crystal & space group & case & method & remark & result \\
\hline
Al1 Nb1 Ni2(110) surface & P4/mmm, #123 & 9.8 Å film & HSE06 hybrid DFT & doubtful: it includes the strain energy of another functional's geometry & E$_{surf}$ 2.11 J/m^2 \\
Nb3 Se4 & P6$_3$/m, #176 & - & HSE06 hybrid DFT & - & N(E) within ~0.4 eV of E$_F$ 0.305 states/eV per atom \\
Cu1 Pd8 & - & film with its surfaces parallel to the (110) planes, about 12 Å thick ({100} on the underlying cubic axes), with Pt for the outermost Pd & DFT (PBEsol) & - & WF 5.80 eV \\
Ga2Al2AsSb3 & P1 & neutral Ga-on-Al antisite (next to 1 As and 3 Sb), 32-atom cell & mTASK & - & computed largest energy gap near the Fermi level 1.429 eV; computed energy separation between the highest filled and lowest empty states 1.429 eV \\
Ag1 Au1 Ta1 & P4/nmm, #129 & - & PET-MAD-S 1.6 (machine-learned potential) & - & lowest q = 0 optical phonon frequency ν$_{opt}$ (minus sign if imaginary) 38.01 cm-1 \\
Ba2Pt6GeAs & R-3m & - & DFT (PBEsol) & - & formation energy -0.63 eV atom⁻¹ \\
Cu2 Li1 P2 Y1(10$\bar{1}$0) surface & P$\bar{3}$m1, #164 & 10.2 Å film & r²SCAN+rVV10 & - & N(E) within ~0.2 eV of E$_F$ 0.108 states/eV per atom \\
Au1 Pt3(110) surface & Pmmm, #47 & 11.4 Å film & EAM (force field) & - & E$_{surf}$ 1.09 J/m^2 \\
Hf2 Se8 Ta1 Ti1 & P2/m, #10 & antimony atom occupying a selenium lattice site (Sb$_{Se}$) (site 2 of 4), 1 in 16 & SevenNet-l3i5 (machine-learned potential) & doubtful: it includes the strain energy of another functional's geometry & substitutional energy 1.46 eV \\
Co2NiAl & I-4m2 & - & DFT (PBEsol) & - & net magnetization 0.65 μB per atom \\
Al2 C1 & P$\bar{3}$m1, #164 & tin atom occupying an aluminum lattice site (Sn$_{Al}$), 1 in 18 & DFT-LDA & doubtful: it includes the strain energy of another functional's geometry & substitutional energy 1.50 eV \\
VTe4 & P4/nbm & sheet, 2 layers & DFT-LDA & - & WF 5.24 eV \\
V3Ru & Fm-3m & (110) surface, 8.4 Å film & mBEEF & - & WF 4.68 eV \\
RuCoCu & P-3m1 & (10-10) surface, 8.9 Å film & HSE06 hybrid DFT & doubtful & WF 4.36 eV \\
CrCo2 & Cmcm & (010) surface, 12.8 Å film & MEAM (force field) & - & E$_{surf}$ 1.94 J/m^2 \\
Ge2ZrF8 & C2/m & sheet, 1 layer & HSE06 hybrid DFT & - & conduction band minimum below the vacuum level 1.80 eV \\